PBEsol gives a ZrS2(100) slab (space group P21/m, No. 11) (9.6 Å film) a γ_surf of 0.27 J/m2.